Computed values

Q: What does r2SCAN meta-GGA give for vacancy-mediated migration of aluminum in niobium diboride (NbB2) (P6/mmm) (Nb-site substitutional–vacancy pair, vacancy also on the Nb site) (remark: this method missed its lab check; the ideal crystal is unstable in this method)?
A: The activation energy of diffusion at a fixed vacancy concentration is 5.08 eV.

Task: estimate the optB86b-vdW on r2SCAN geometries result for vacancy-mediated migration of osmium in zirconium(III) nitride (ZrN) (Fm-3m) (N-site substitutional–vacancy pair, vacancy also on the N site) (remark: the same calculation in r2SCAN missed its lab check).
Answer: activation energy of diffusion at a fixed vacancy concentration 3.19 eV

Task: estimate the RPBE on r2SCAN geometries result for vacancy-mediated migration of calcium in tantalum(III) nitride (TaN) (P-6m2) (Ta-site substitutional–vacancy pair, vacancy also on the Ta site) (remark: the same calculation in r2SCAN missed its lab check; a structure wasn't relaxed in its final electronic state).
Answer: activation energy of diffusion at a fixed vacancy concentration 2.80 eV

Q: What does RPBE on r2SCAN geometries give for vacancy-mediated migration of antimony in dititanium nitride (Ti2N) (P42/mnm) (Ti-site substitutional–vacancy pair, vacancy also on the Ti site) (remark: the same calculation in r2SCAN missed its lab check; may not be converged with the cell's size)?
A: The activation energy of diffusion at a fixed vacancy concentration is 0.39 eV.

Task: estimate the r2SCAN meta-GGA result for vacancy-mediated migration of potassium in Ni2Al3 (P-3m1) (Al-site substitutional–vacancy pair, vacancy also on the Al site) (remark: this method missed its lab check; an upper bound).
Answer: activation energy of diffusion at a fixed vacancy concentration 0.04 eV

Q: What does PBEsol on r2SCAN geometries give for Na migration by the vacancy mechanism in ScAl (Pm-3m) (on Al's site, paired with a vacancy of Al) (remark: the same calculation in r2SCAN missed its lab check; the whole cell distorts, so it may depend on the cell's size; an upper bound)?
A: The activation energy of diffusion at a fixed vacancy concentration is 2.74 eV.

Q: What does optB86b-vdW on r2SCAN geometries give for vacancy-mediated migration of zirconium in niobium trialuminide (NbAl3) (I4/mmm) (Al-site substitutional–vacancy pair, vacancy also on the Al site) (remark: the same calculation in r2SCAN missed its lab check)?
A: The activation energy of diffusion at a fixed vacancy concentration is 1.13 eV.

Q: What does RPBE on r2SCAN geometries give for vacancy-mediated migration of antimony in ruthenium monosilicide (RuSi) (Pm-3m) (starting from Sb_Ru + V_Ru, lowest-energy pair with Sb moved to the Si site) (remark: the same calculation in r2SCAN missed its lab check; may not be converged with the cell's size; an upper bound)?
A: The activation energy of diffusion at a fixed vacancy concentration is 2.31 eV.

Q: What does r2SCAN meta-GGA give for vacancy-mediated migration of hafnium in divanadium nitride (V2N) (P-31m) (replacing vanadium, with a vanadium-site vacancy as its partner) (remark: this method missed its lab check)?
A: The activation energy of diffusion at a fixed vacancy concentration is 2.37 eV.

Q: What does PBEsol on r2SCAN geometries give for vacancy-mediated migration of beryllium in Ru2Al3 (I4/mmm) (Ru-site substitutional–vacancy pair, vacancy also on the Ru site) (remark: the same calculation in r2SCAN missed its lab check)?
A: The activation energy of diffusion at a fixed vacancy concentration is 2.74 eV.

Task: estimate the r2SCAN meta-GGA result for vacancy-mediated migration of germanium in IrAl (Pm-3m) (Al-site substitutional–vacancy pair, vacancy also on the Al site) (remark: this method missed its lab check; the ideal crystal is unstable in this method; an upper bound).
Answer: activation energy of diffusion at a fixed vacancy concentration 2.11 eV

Task: estimate the PBEsol on r2SCAN geometries result for vacancy-mediated migration of iridium in titanium disilicide (TiSi2) (Cmcm) (substituting for Si, with an Si vacancy partner, cell setting a < c < b) (remark: the same calculation in r2SCAN missed its lab check).
Answer: activation energy of diffusion at a fixed vacancy concentration 1.38 eV